## Ti3Pd5 (No. 123), 15 GPa
PET-OMat-S (machine-learned potential) results
mean atomic volume: 14.5 Å^3/atom

## NbBi6O12 (R-3)
SevenNet-l3i5 (machine-learned potential) results
E_f: -1.45 eV/atom

## VAu3 (No. 194)
r2SCAN meta-GGA results
remark: not the ground state
electronic density of states near the Fermi level (within about 0.2 eV): 0.808 states/eV per atom
spin polarisation in the vicinity of the Fermi level: 43.39 %
VRH shear modulus G: 28.13 GPa
E_VRH: 79.08 GPa
elastic modulus C11: 171.1 GPa
elastic modulus C12: 135.7 GPa

## Ca6MoWO12 (No. 148)
r2SCAN0 results
calculated band gap E_g: 5.17 eV

## Nb2WCo4Ni (No. 47)
DFT (PBEsol) results
mean atomic volume: 12.4 Å^3/atom

## TaW6Ru (No. 123)
HSE12s results
electronic density of states near the Fermi level (within about 0.2 eV): 0.536 states/eV per atom

## Sn2Cr3S8 (No. 12), fixed Sn2Cr3Se8 cell
PBEsol+DMFT results
maximum PM-phase persistent d-shell moment: 3.170 μB
largest equal-time local magnetic moment of any d shell: 3.402 μB

## Hf3ZrO8 (Cc)
HSE06 hybrid DFT results
density: 10.66 g cm⁻³
average nearest-neighbor distance: 2.125 angstrom
lattice parameter along the a axis: 6.614 angstrom
lattice constant b: 11.03 angstrom
lattice constant c: 7.243 angstrom
conventional unit-cell parameter β: 117.2 deg

## Ge2Bi2S2Te3 (No. 160), (0001) in-plane biaxial strain of -1.6%
r2SCAN+rVV10 results
conduction-band effective mass: 0.26 m0

## Ti5NbCo6 (No. 71)
BLYP results
electronic density of states near the Fermi level (within about 0.4 eV): 1.016 states/eV per atom

## Ti3WO8 (No. 71)
HSE06 hybrid DFT results
electronic density of states near the Fermi level (within about 0.4 eV): 0.123 states/eV per atom
spin polarisation in the vicinity of the Fermi level: 94.54 %
maximum atom-resolved spin moment: 0.798 μB

## Cd3ZnS3Se (Amm2)
MACE-MPA-0+D3(BJ) (machine-learned potential) results
mean atomic volume: 24.5 Å^3/atom

## CdCoO2 (No. 129)
DFT (PBEsol) results
remark: not the ground state
calculated band gap E_g: 0.00 eV

## Cd2Sn2HgTe5 (No. 8)
DFT (PBEsol) results
mean atomic volume: 28.4 Å^3/atom

## FeCoO4 (Imm2)
DFT (PBEsol) results
mean atomic volume: 8.5 Å^3/atom

## AlInSe2 (R3m)
r2SCAN meta-GGA results
density: 5.331 g cm⁻³
average nearest-neighbor distance: 2.733 angstrom
lattice parameter along the a axis: 3.742 angstrom
lattice constant c: 23.11 angstrom
Al-site bond length averaged over the 6 nearest neighbours: 2.577 angstrom